| Compound | Symmetry | System | Theory | Remark | Result |
|---|---|---|---|---|---|
| Al3Sc (scandium trialuminide) | Pm-3m | L1_2, 2 GPa constant triaxial tension, additional tensile load along [100], other stress components relaxed, stress and strain referenced to the state under hydrostatic tension | r2SCAN meta-GGA | past the first instability in r2SCAN | lowest phonon frequency (over a small supercell's wavevectors without the translations, negative if imaginary, at 12.5% tensile strain) -0.59 THz; lowest phonon frequency (over a small supercell's wavevectors without the translations, negative if imaginary, at 15% tensile strain) -2.58 THz; lowest phonon frequency (over a small supercell's wavevectors without the translations, negative if imaginary, at 22.5% tensile strain) -4.76 THz |
| WC (tungsten carbide) | P-6m2 | WC-type, uniaxial compression along [2-1-10], other stress components relaxed | r2SCAN meta-GGA | the structure may change to another form before the highest stress; past the first instability in r2SCAN | lowest phonon frequency (over a small supercell's wavevectors without the translations, negative if imaginary, at 22% compressive strain) -3.34 THz; lowest phonon frequency (over a small supercell's wavevectors without the translations, negative if imaginary, at 23% compressive strain) -5.26 THz; lowest phonon frequency (over a small supercell's wavevectors without the translations, negative if imaginary, at 24% compressive strain) -6.77 THz; lowest phonon frequency (over a small supercell's wavevectors without the translations, negative if imaginary, at 26% compressive strain) -10.55 THz; lowest phonon frequency (over a small supercell's wavevectors without the translations, negative if imaginary, at 30% compressive strain) -18.45 THz |
| InP | F-43m | under a constant hydrostatic pressure of 4 GPa, in tension along [100], other stresses relaxed, stress and strain counted from the hydrostatic state | r2SCAN meta-GGA | past the first instability in r2SCAN | lowest phonon frequency (over a small supercell's wavevectors without the translations, negative if imaginary, at 25% tensile strain) 1.30 THz |
| BaZrO3 (BZO) | Pm-3m | cubic perovskite, uniaxial tension along [111], lateral stresses relaxed | r2SCAN meta-GGA | past the first instability in r2SCAN | lowest phonon frequency (over a small supercell's wavevectors without the translations, negative if imaginary, at 7.5% tensile strain) -0.93 THz; lowest phonon frequency (over a small supercell's wavevectors without the translations, negative if imaginary, at 10% tensile strain) -2.36 THz; lowest phonon frequency (over a small supercell's wavevectors without the translations, negative if imaginary, at 17.5% tensile strain) -6.13 THz; lowest phonon frequency (over a small supercell's wavevectors without the translations, negative if imaginary, at 27.5% tensile strain) -10.29 THz; lowest phonon frequency (over a small supercell's wavevectors without the translations, negative if imaginary, at 42.5% tensile strain) -15.49 THz |